Calculated properties

With optB88-vdW//rev-vdW-DF2, we obtain for SiH4 adsorbed on Si-terminated MnP-type RhSi(011) (axes b < a < c) precovered with 4.4 PF3 per nm² (A = 1.58 nm²) (remark: the same calculation in rev-vdW-DF2 missed its lab check on clean surfaces; an adsorbed state may be short-lived; it may split as it lands) an Ead (negative = bound) of -0.35 eV.

With r2SCAN, we obtain for an O atom (bonded to 1 In and 2 Ga; 3.16 Å from the defect) at an O vacancy (charge +2; the missing O was bonded to 1 In and 2 Ga; nearest metals In at 2.2 Å, Ga at 2.4 Å, Ga at 3.2 Å, In at 3.7 Å and Ga at 3.8 Å) in amorphous multicomponent oxide with In, Ga and Zn cations in a mole ratio of 3:2:1 (remark: not checked against measurements; a learned potential made the glass; without the cell's charged background, about 0.2 eV higher per unit of positive charge; with the core hole its sign may differ) an initial-state O 1s core-level shift (CLS) from the mean O binding energy in the defect-free film of 0.25 eV and a ΔEB(O 1s, initial state) with respect to the same site in the defect-free cell of 0.27 eV.

Calculations on a Zn atom (bonded to 4 O; 3.64 Å from the defect) at an O vacancy (charge 0; the missing O was bonded to 1 In, 1 Ga and 2 Zn; nearest metals Ga at 1.4 Å, Zn at 1.6 Å, Zn at 1.7 Å, In at 2.7 Å and Zn at 3.3 Å) in amorphous multicomponent oxide with In, Ga and Zn cations in a mole ratio of 5:1:6 with r2SCAN (remark: such values missed their lab check; a learned potential made the glass) yield a ⁶⁷Zn NQCC (C_Q) of 27.4 MHz and an electric field gradient asymmetry parameter of 0.54.

Calculations on Hf(NMe2)4 adsorbed on InP(100)-(2×2), ending in P dimers with one H each (molecular adsorption, coverage 0.72 nm⁻²) with r²SCAN+rVV10 yield a q_ads (Bader, net) of -0.04 e and a vacuum energy level shift on adsorption of 0.02 eV.

With r²SCAN+rVV10, we obtain for the reaction Al* + GeCl4(g) → [1 Ge in Al's place, with 1 Cl adsorbed]* + AlCl3(g) at a top Al atom (originally bonded to 3 O) on bare α-Al2O3(0001) (1.37 nm² cell) (remark: not checked against measurements) a ΔE_conv of -0.37 eV.

With r2SCAN, we obtain for a Zn atom (bonded to 4 O; 3.96 Å from the defect) at an O vacancy with one H 3.4 Å away (charge -1; as H on metal; the missing O was bonded to 4 Zn; the metals nearest to the vacant site are In at 1.8 Å, Zn at 1.9 Å, Zn at 1.9 Å, Zn at 2.7 Å and Zn at 3.1 Å) in amorphous indium-zinc oxide (1:3 In:Zn) (remark: not checked against measurements; a learned potential made the glass; it may ionize in a larger cell; metals trap two of the electrons, and in HSE06 such forms are almost never as stable as charge +1; without the cell's charged background, about 0.2 eV higher per unit of positive charge; with the core hole its sign may differ) an initial-state Zn 1s core-level shift (CLS) from the mean Zn binding energy in the defect-free film of -0.26 eV and a ΔEB(Zn 1s, initial state) with respect to the same site in the defect-free cell of 0.06 eV.

With harmonic transition-state theory on RPBE//rev-vdW-DF2, we obtain for the reaction SiHOC(CF3)(CHC(CF3)(O))* → SiOC(CF3)(CHC(CF3)(O))* + H* on Cu(111) (remark: a lower path, on which other bonds change too, may exist) a log10 of the forward rate constant in s⁻¹ at 200 °C of 8.3, a log10 of the forward rate constant in s⁻¹ at 300 °C of 9.2, a log10 of the forward rate constant in s⁻¹ at 400 °C of 9.9 and a log10 of the reverse reaction rate per site in s⁻¹ at unit coverages and 300 °C of 9.7.

With binary-encounter-Bethe (BEB) theory on G0W0 levels//ωB97X-D3(BJ), we obtain for gaseous B(vinyl)3 (name: trivinylborane) (remark: this method missed its lab check) a maximum total EI cross section of 17.9 Å².

Calculations on the cleavage of the Si-H bond of SiH(GeH3)2-H (a cluster model of SiGe) by HF with H3O⁺ in aqueous solution (3 additional explicit water molecules, 1 M preassociated etchant, direct pathway without adduct formation) with LC-ωPBE-D3(BJ)/SMD//B3LYP-D4 (remark: this method missed its lab check) yield an activation free energy at 25 °C (largest rise from the reactants or any earlier minimum) of 102.7 kJ mol⁻¹ and a log10(k_Eyring/s⁻¹) per bond at 25 °C with 1 mol/L pre-associated etchant of -5.2.

Calculations on interstitial H in a non-crystalline In-Mg-Zn mixed oxide (In:Mg:Zn = 3:1:2 by moles of metal) with DD-PBE0 (remark: a learned potential made the glass; not checked against measurements; in r2SCAN it would probably ionise first at some sites) yield a std. dev. of the lowest single-hop energy barrier over sites, H migration among metal sites, charge state -1 of 0.35 eV.

With HSE06 on r²SCAN+rVV10 geometries, we obtain for HfS2 (P-3m1) with Br on 2.08% of the S sites (6.2×10²⁰ cm⁻³) (bulk layered crystal, periodic array of neutral dopants, at the undoped r2SCAN+rVV10 lattice, no spin-orbit coupling) (remark: not checked against measurements) a shift of the lowest split CBM level upon doping of -0.111 eV, a lowest-sublevel spectral weight of the split conduction band minimum (CBM) of 26 %, a shift with doping of the next-to-lowest level of the split conduction band minimum (CBM) of -0.024 eV, a spectral weight of the second-lowest level of the split conduction band edge of 63 %, a doping-induced conduction band edge shift ΔEc for the third split level from the bottom of 0.115 eV and a spectral weight of the third-lowest split conduction-band-edge level of 10 %.

Calculations on Cr on Si's site at the 90° Shockley partial in Si (Fd-3m) (Burgers vector 1/6⟨112⟩, line along ⟨110⟩, glide plane (111), core structure: glide set, with the double-period reconstruction, one defect per 15.4 Å of line) with HSE06 on r²SCAN geometries (remark: the same calculation in r2SCAN missed its lab check) yield a defect–dislocation interaction energy, attraction counted as positive, Fermi energy 0.09 eV above the valence band edge of 0.59 eV and a defect–dislocation interaction energy, attraction counted as positive, Fermi energy 0.97 eV above the valence band edge of 1.16 eV.

With rev-vdW-DF2, we obtain for a bilayer of PtSSe (S-Pt-Se from the bottom) on ZrS2 in AbC CaB stacking (sites lettered from the bottom, anions in capitals, strained to a common lattice) (remark: not checked against measurements; sensitive to the choice of valence shells) a total energy referenced to the AbC AbC stacking order of 102.07 meV per unit cell and a vertical separation between the closest atomic planes of neighboring layers of 3.496 Å.

Calculations on an O atom (bonded to 3 Ga; 3.43 Å from the defect) at an O vacancy (charge 0; the missing O was bonded to 2 Ga and 1 Zn; nearest metals Ga at 1.5 Å, Ga at 1.6 Å, Zn at 2.7 Å, Ga at 3.0 Å and Ga at 3.5 Å) in amorphous multicomponent oxide with In, Ga and Zn cations in a mole ratio of 1:4:1 with HSE06 on r²SCAN geometries (remark: such values missed their lab check; a learned potential made the glass) yield an electric quadrupole coupling constant C_Q of the O-17 nucleus of 6.27 MHz.

Calculations on a Ga atom (bonded to 5 O; 3.60 Å from the defect) at an O vacancy with one H 2.2 Å away (charge -1; as H on metal; the missing O was bonded to 3 Ga; the metals nearest to the vacant site are Ga at 1.5 Å, Ga at 1.6 Å, Ga at 2.2 Å, In at 3.2 Å and Ga at 3.4 Å) in amorphous indium-gallium oxide (1:5 In:Ga) with r2SCAN (remark: such values missed their lab check; a learned potential made the glass; metals trap two of the electrons, and in HSE06 such forms are almost never as stable as charge +1; the sign means little, as η is near 1) yield a ⁷¹Ga C_Q of -12.3 MHz and an electric field gradient asymmetry parameter of 0.99.

With rev-vdW-DF2, we obtain for SiHCl2 on the Si-terminated CoSi2(111) surface bearing 3.4 acetylacetonate ligands per nm² (1.49 nm² cell, acac: acetylacetonate) (remark: the surface itself rearranges; the layer has a lower arrangement that the search missed) a total net Bader charge summed over the adsorbate atoms of -0.54 e, a work-function difference between the surface with and without the adsorbate of 0.08 eV and a top harmonic vibrational frequency of the adsorbed species of 2369 cm⁻¹.

Calculations on Si–O bond cleavage in SiF3-OGa(OH)2(H2O) (gallium silicate cluster model) by H3PO4 in aqueous solution (3 added explicit waters, c(etchant) = 1 mol/L, along the associative path) with LC-ωPBE-D3(BJ)/SMD//B3LYP-D4 (remark: this method missed its lab check; in ωB97M-V/SMD it lies below a neighboring minimum, so is no barrier from that side; includes the metal's uptake of water; the metal may hold too few waters; forms with a further bridge, which can be much lower, were left out) yield a fourth transition-state free energy with respect to infinitely separated reactants (2 hydrogen transfers, 25 °C) of -17.6 kJ mol⁻¹.

Calculations on an Os atom occupying an Al lattice site in wurtzite aluminium nitride (No. 186) (charge 0, spin 1/2, about Cs symmetry, nucleus: Al with 4 N at 1.88 to 1.91 Å, 3.25 Å from the atom with the most spin) with HSE06 (remark: the isotropic part lacks core polarization) yield an isotropic component of the aluminum-27 hyperfine interaction of 11.2 MHz and an axial part b of the aluminum-27 hyperfine interaction (A∥ = A_iso + 2b) of 0.72 MHz.

With HSE06, we obtain for the K interstitial in luzonite Ga3AlAs4 (ordered alloy) a nearest-neighbour distance dNN of K (neighbour: Ga), charge +1 of 2.73 Å.

With DD-r²SCAN, we obtain for a Ni atom occupying an Al lattice site in zinc-blende aluminium arsenide (energetically preferred configuration in each charge state) (remark: not checked against measurements) an ε(-/2-) − Ev of 2.18 eV, a rate of change with pressure of ET − EV for the (-1/-2) level of 1 meV/GPa and a d(EC − ET)/dp, -1/-2 level of -19 meV/GPa.

Calculations on the reaction Ni(acac)2* → Ni(acac)* + acac* on Ni/Si-terminated NiSi(111) precovered with 2.6 N(CH3)2 per nm² (1.54 nm² cell, acac: acetylacetonate) with harmonic transition-state theory on RPBE//rev-vdW-DF2 (remark: the layer rearranges into a higher form than its reference, and a lower one may exist; an adsorbed state may be short-lived; a lower path may have been missed; may be too fast, as any rise to the separated fragments isn't counted; DFT didn't follow the whole path; the reactant is unbound in this method, so this means little) yield a log10 of the forward rate constant in s⁻¹ at 200 °C of 13.0, a log10 of the forward rate constant in s⁻¹ at 300 °C of 13.1 and a log10 of the forward rate constant in s⁻¹ at 400 °C of 13.1.

Calculations on the etch step *Zn + *OH + HF(g) + H2O(g) → *Zn-F + H2O(g) + H2O(g) (HF turning OH into H2O, with H2O as the proton's relay) on wurtzite ZnO(0001) surface bearing 5.6 bridging OH groups per nm² (in-plane cell area of 1.08 nm²) with r²SCAN+rVV10 (remark: other bonds change too; the polar slab has an unscreened field) yield a ZPE contribution to the overall reaction energy (reactants and products both separated) of 0.04 eV.

With ωB97M-V/SMD//B3LYP-D4, we obtain for the wet-etch step in which HF in water breaks the Hf-O bond of the HfO2 cluster model Hf(OH)3-OHf(OH)3 (without additional explicit water molecules, etchant 1 mol L⁻¹, route in which the metal binds the incoming group first) (remark: this method missed its lab check; includes the metal's uptake of water; the metal may hold too few waters; forms with a further bridge, which can be much lower, were left out) a ΔE_elec of the product complex vs. separated reactants of -70.7 kJ mol⁻¹.

With B3LYP-D4/C-PCM, we obtain for the earliest intermediate in the hydrolysis under H3O⁺ acid of the Ge-O bond joining Ge(OH)3 to OGe(OH)3 (a GeO2 cluster model) in water (1 further explicit water, etchant at 1 mol/L, associative path; at this point: adduct) a germanium–oxygen separation along the bond to the leaving group of 1.785 Å.

Calculations on atomically adsorbed chlorine on Br-covered Mo3Si(110) (Si-terminated, initial Br coverage 7.4 per nm²) (A = 1.35 nm²) with RPBE//rev-vdW-DF2 (remark: the same calculation in rev-vdW-DF2 missed its lab check on clean surfaces) yield an Ead (negative = bound) of -1.68 eV and an adsorption energy difference from the bare surface (positive if weaker) of 1.19 eV.

Calculations on RuH/RuAl(110) with mixed Al/Ru termination with RPBE//rev-vdW-DF2 (remark: the same calculation in rev-vdW-DF2 missed its lab check) yield a formation energy relative to Ru(s) and H2(g) of 1.19 eV.

With HISS, we obtain for a F atom occupying an O lattice site in rutile titania (total spin moment of 0 μB in the +1 charge state and 1 μB in the 0 charge state) (remark: depends on the cell's size; this method missed its lab check) an ε(+/0) − Ev of 3.35 eV and an Ec − ε(+/0) of 0.81 eV.

With r²SCAN + Kubo-Greenwood on PBEsol geometries, we obtain for randomly placed Ni atoms on Al sites in Ni3Al (Pm-3m) (5.8 per 100 lattice sites, or 23% of the Al sites, begun with parallel moments, atoms at rest, averaged over directions, two spin channels in parallel) (remark: the extrapolation to zero broadening is over 20% unsure; spin mixing could raise it; spin-orbit coupling, which is left out, would probably raise it; functionals differ widely on it; any ferromagnetism of this host is weak, and may not be real; this functional tends to overestimate metals' moments) a ρ0 of 25.4 μΩ cm and a residual resistivity per unit defect concentration of 4.4 μΩ cm per % of sites.

With RPBE//rev-vdW-DF2, we obtain for the splitting of adsorbed N2 into 2 adsorbed nitrogen atoms on the ruthenium (10-15) surface carrying 8.9 NH species per square nanometer (A = 1.35 nm²) (remark: the barrier may be too high, as the path starts above the reactants' lowest state) a transition-state energy referenced to the vapor-phase reactant of 1.98 eV and a change in transition-state energy from the clean surface, with both energies relative to the gas of 1.55 eV.

With r2SCAN, we obtain for the Zn interstitial in zirconium (No. 194) a magnetic moment on the Zn atom of 0 μ_B, a trace of the relaxation volume tensor of 18.6 Å3 and a nearest Zn–Zr separation of 2.52 Å.

With HSE06, we obtain for Mg on Zr's site next to Y on Zr's site in monoclinic ZrO2 (P21/c) (charge 0, spin 1/2, about C1 symmetry, nucleus: O with 1 O at 1.32 Å, 1 Zr at 2.28 Å and 1 Y at 2.40 Å, 1.32 Å from the atom with the most spin) a ¹⁷O HFC principal value Aii (lowest in magnitude) of 32.1 MHz, a principal component of A(¹⁷O) with the second-largest magnitude of 35.2 MHz, a ¹⁷O principal hyperfine coupling constant (largest in magnitude) of -191 MHz and a core-polarisation term of the isotropic ¹⁷O HFCC of 61.5 MHz.

Calculations on a C atom (bonded to 3 H and C; one of 6 alike) of intact adsorbed Ga(iPr)3 on α-cristobalite SiO2(101) surface with 4.9 single silanol groups per nm² (at a coverage of 0.61/nm²) with HSE06 ΔSCF on r²SCAN+rVV10 geometries (remark: its lab check passed, but had no case like this) yield a binding energy Eb of the carbon 1s level with respect to the vacuum level of the surface without adsorbates (calibrated to one measured line) of 289.39 eV.